First-principles data

According to r2SCAN, FeIr7 [Fm-3m] has an energy of formation of -0.07 eV per atom.
At the HSE06 level, As1 Ga3 O7 [R3m] shows an energy of formation of -1.73 eV per atom.
At the HSE06 level, the sodium scandium titanium oxide NaScTi₂O₆ [Pmn2₁] shows an energy of formation of -3.12 eV per atom.
At the r2SCAN level, Cl1 Ge1 I1 [Pnma] shows an energy of formation of -0.54 eV per atom.
According to r2SCAN+rVV10, the calcium phosphide CaP₃ [P1̄] has an energy of formation of -0.77 eV per atom.
According to r2SCAN, ordered Mg₀.₅Hg₀.₅Se [I4̄2d] has an energy of formation of -0.85 eV per atom.
At the PBEsol level, the zirconium mercury nitride Zr₃HgN [Pm3̄m] shows an energy of formation of -0.99 eV per atom.
At the HSE06 level, MgGa2GeO6 [R3] shows an energy of formation of -2.03 eV per atom.
At the r2SCAN level, Mg₅Ga₂Sn intermetallic [P4/mmm] shows an energy of formation of -0.12 eV per atom.
According to PBEsol, LaH [Fm-3m] has an energy of formation of -0.50 eV per atom.
As measured, Be2B (Fm-3m) has a formation enthalpy of -16.7 kcal/mol (298 K). According to PBEsol, antifluorite Be2B [Fm-3m] has an energy of formation of 0.05 eV per atom.
According to r2SCAN, Rb2LiAsO4 [Cmc21] has an energy of formation of -1.94 eV per atom.
At the r2SCAN level, BaPtO2 [Cmcm] shows an energy of formation of -1.79 eV per atom.
At the r2SCAN+rVV10 level, the barium indium arsenide Ba₃In₂As₄ [C2/c] shows an energy of formation of -1.08 eV per atom.
According to r2SCAN+rVV10, the rubidium thallium platinum selenide RbTlPt₃Se₄ [Cm] has an energy of formation of -0.56 eV per atom.
At the HSE06 level, the lithium copper tantalum oxide LiCuTa₂O₆ [R3] shows an energy of formation of -2.47 eV per atom.
At the r2SCAN+rVV10 level, Lu₅Ir₂ intermetallic [C2/c] shows an energy of formation of -0.73 eV per atom.
At the r2SCAN+rVV10 level, the sodium copper sulfide NaCu₂S₂ [P3̄m1] shows an energy of formation of -0.65 eV per atom.
As measured, WO2 (P21/c) has a formation enthalpy of -134 kcal/mol. At the r2SCAN level, the tungsten oxide WO₂ [Pbcn] shows an energy of formation of -2.05 eV per atom.
At the r2SCAN level, BaPbSn₂ intermetallic [R3̄m] shows an energy of formation of -0.49 eV per atom.
According to r2SCAN, CsMgTaO4 [Pna21] has an energy of formation of -2.83 eV per atom.
In experiments on SnO2 (rutile, P42/mnm), the formation enthalpy is -138.8 kcal/mol. At the r2SCAN+rVV10 level, anatase-type SnO2 [I41/amd] shows an energy of formation of -1.85 eV per atom.
At the r2SCAN+rVV10 level, Sr₂CaCu₂ intermetallic [R3̄m] shows an energy of formation of -0.02 eV per atom.
According to r2SCAN, Li2BeSi [R-3m] has an energy of formation of -0.17 eV per atom.
According to r2SCAN+rVV10, the barium silver gold selenide BaAgAuSe₂ [I4̄m2] has an energy of formation of -0.92 eV per atom.
According to r2SCAN, the lithium titanium nitride LiTi₃N₄ [I4/mmm] has an energy of formation of -1.71 eV per atom.
According to r2SCAN, BiNb2Se4 [R-3m] has an energy of formation of -0.85 eV per atom.
At the r2SCAN+rVV10 level, B1 C1 Li2 [P6₃/mmc] shows an energy of formation of -0.32 eV per atom.
At the HSE06 level, KAcO2 [R-3m] shows an energy of formation of -2.59 eV per atom.
According to vdW-DF-cx, Br1 Ca1 Se1 [P2₁/c] has an energy of formation of -1.71 eV per atom.
According to r2SCAN, osarsite (OsAsS) [P2₁/c] has an energy of formation of -0.44 eV per atom.
According to r2SCAN, CuSn₂ intermetallic [Pa3̄] has an energy of formation of 0.19 eV per atom.